Computed values

formula; symmetry; case; functional; work function φ [eV]
CrZrTaC3; Imm2; (010) surface, 8.9 Å film; HSEsol; 4.18
Ag8Cu; P-31m; (0001) surface plane, 20.8 Å thin film; r2SCAN; 4.35
NbSn2; I4/mmm; (100) surface plane, 9.1 Å thin film; LDA; 4.58
AuCuIn4; P4/mmm; (101) surface plane, 14.8 Å thin film; r2SCAN; 4.13
CoAuCu4Sn6; C2/m; (100) surface plane, 18.7 Å thin film; HSE06; 4.54
NiAuSn6; C2/m; (100) surface, 9.4 Å film; HSE06; 4.24
TiNbMoCo; Imm2; (010) surface plane, 6.4 Å thin film; PBEsol; 4.40
Ru3Co3Ni2Al4; P2/m; (100) surface plane, 18.2 Å thin film; PBEsol; 4.83
Ir2Ni3; R-3m; (10-11) surface plane, 9.1 Å thin film; LDA; 4.89
MnRh6Al5; Cmmm; (010) surface plane, 18.9 Å thin film; HSE06; 4.72
NbNiSi; Pnma; (100) surface, 9.3 Å film; PBEsol; 3.33
NiV2S4; C2/m; (001) surface plane, 15.6 Å thin film; vdW-DF2; 5.57